Computed values

BKLi2O3 [No. 62], holes | HSE06 with spin–orbit coupling (remark: The holes are so heavy that they may hop rather than move in bands, which the calculation assumes) | Seebeck coefficient α for a doping density of 1e+18/cm³ at 300 K: 784 μV K⁻¹ | Seebeck coefficient α for a doping density of 1e+19/cm³ at 300 K: 585 μV K⁻¹ | Seebeck coefficient α for a doping density of 1e+20/cm³ at 300 K: 387 μV K⁻¹ | Seebeck coefficient α for a doping density of 1e+21/cm³ at 300 K: 189 μV K⁻¹
BiO9Ta3 [No. 11], electrons | HSE06 with spin–orbit coupling | Seebeck coefficient α for a doping density of 1e+18/cm³ at 300 K: -693 μV K⁻¹ | Seebeck coefficient α for a doping density of 1e+19/cm³ at 300 K: -496 μV K⁻¹ | Seebeck coefficient α for a doping density of 1e+20/cm³ at 300 K: -306 μV K⁻¹ | Seebeck coefficient α for a doping density of 1e+21/cm³ at 300 K: -142 μV K⁻¹
BaH3NaPd [No. 194], electrons | r2SCAN with spin–orbit coupling | Seebeck coefficient α for a doping density of 1e+18/cm³ at 300 K: -610 μV K⁻¹ | Seebeck coefficient α for a doping density of 1e+19/cm³ at 300 K: -412 μV K⁻¹ | Seebeck coefficient α for a doping density of 1e+20/cm³ at 300 K: -224 μV K⁻¹ | Seebeck coefficient α for a doping density of 1e+21/cm³ at 300 K: -89 μV K⁻¹
Ba3O13V4 [No. 15], electrons | r2SCAN with spin–orbit coupling (remark: The electrons are so heavy that they may hop rather than move in bands, which the calculation assumes) | Seebeck coefficient α for a doping density of 1e+18/cm³ at 300 K: -742 μV K⁻¹ | Seebeck coefficient α for a doping density of 1e+19/cm³ at 300 K: -543 μV K⁻¹ | Seebeck coefficient α for a doping density of 1e+20/cm³ at 300 K: -344 μV K⁻¹ | Seebeck coefficient α for a doping density of 1e+21/cm³ at 300 K: -139 μV K⁻¹
PbFCl-type ClOPr [No. 129], electrons | r2SCAN with spin–orbit coupling | Seebeck coefficient α for a doping density of 1e+18/cm³ at 300 K: -411 μV K⁻¹ | Seebeck coefficient α for a doping density of 1e+19/cm³ at 300 K: -219 μV K⁻¹ | Seebeck coefficient α for a doping density of 1e+20/cm³ at 300 K: -71 μV K⁻¹
SrCd2As2 [P-3m1], holes | r2SCAN with spin–orbit coupling (remark: The undoped crystal's own electrons and holes change the coefficient by 10 μV/K or more up to 10¹⁸ per cm³ at 900 K, and the second set's often at heavier doping and lower temperature too. Those values hang on the gap, and on giving electrons and holes the same relaxation time. r2SCAN usually makes a gap too narrow. HSE06 gives these bands a gap of 0.84 eV) | Seebeck coefficient α for a doping density of 1e+18/cm³ at 300 K: 359 μV K⁻¹ | Seebeck coefficient α for a doping density of 1e+19/cm³ at 300 K: 201 μV K⁻¹ | Seebeck coefficient α for a doping density of 1e+20/cm³ at 300 K: 98 μV K⁻¹ | Seebeck coefficient α for a doping density of 1e+21/cm³ at 300 K: 35 μV K⁻¹
Ag3Bi3Se8Sn [No. 166], electrons | HSE06 with spin–orbit coupling | Seebeck coefficient α for a doping density of 1e+18/cm³ at 300 K: -431 μV K⁻¹ | Seebeck coefficient α for a doping density of 1e+19/cm³ at 300 K: -239 μV K⁻¹ | Seebeck coefficient α for a doping density of 1e+20/cm³ at 300 K: -112 μV K⁻¹ | Seebeck coefficient α for a doping density of 1e+21/cm³ at 300 K: -25 μV K⁻¹
tetragonal S2Si [No. 122], holes | r2SCAN with spin–orbit coupling | Seebeck coefficient α for a doping density of 1e+18/cm³ at 300 K: 638 μV K⁻¹ | Seebeck coefficient α for a doping density of 1e+19/cm³ at 300 K: 441 μV K⁻¹ | Seebeck coefficient α for a doping density of 1e+20/cm³ at 300 K: 251 μV K⁻¹ | Seebeck coefficient α for a doping density of 1e+21/cm³ at 300 K: 101 μV K⁻¹
K2P3 [Fmmm], holes | HSE06 with spin–orbit coupling | Seebeck coefficient α for a doping density of 1e+18/cm³ at 300 K: 466 μV K⁻¹ | Seebeck coefficient α for a doping density of 1e+19/cm³ at 300 K: 272 μV K⁻¹ | Seebeck coefficient α for a doping density of 1e+20/cm³ at 300 K: 110 μV K⁻¹ | Seebeck coefficient α for a doping density of 1e+21/cm³ at 300 K: 25 μV K⁻¹
As2Mg2Sr [No. 164], electrons | r2SCAN with spin–orbit coupling | Seebeck coefficient α for a doping density of 1e+18/cm³ at 300 K: -536 μV K⁻¹ | Seebeck coefficient α for a doping density of 1e+19/cm³ at 300 K: -339 μV K⁻¹ | Seebeck coefficient α for a doping density of 1e+20/cm³ at 300 K: -155 μV K⁻¹ | Seebeck coefficient α for a doping density of 1e+21/cm³ at 300 K: -38 μV K⁻¹
BaP4Te2 [No. 62], holes | r2SCAN with spin–orbit coupling (remark: The undoped crystal's own electrons and holes change the coefficient by 10 μV/K or more up to 10¹⁸ per cm³ at 900 K, and the second set's often at heavier doping and lower temperature too. Those values hang on the gap, and on giving electrons and holes the same relaxation time. r2SCAN usually makes a gap too narrow. HSE06 gives these bands a gap of 1.64 eV) | Seebeck coefficient α for a doping density of 1e+18/cm³ at 300 K: 582 μV K⁻¹ | Seebeck coefficient α for a doping density of 1e+19/cm³ at 300 K: 384 μV K⁻¹ | Seebeck coefficient α for a doping density of 1e+20/cm³ at 300 K: 192 μV K⁻¹ | Seebeck coefficient α for a doping density of 1e+21/cm³ at 300 K: 35 μV K⁻¹
GaInS2 [No. 140], electrons | HSE06 with spin–orbit coupling | Seebeck coefficient α for a doping density of 1e+18/cm³ at 300 K: -59 μV K⁻¹ | Seebeck coefficient α for a doping density of 1e+19/cm³ at 300 K: -93 μV K⁻¹ | Seebeck coefficient α for a doping density of 1e+20/cm³ at 300 K: -31 μV K⁻¹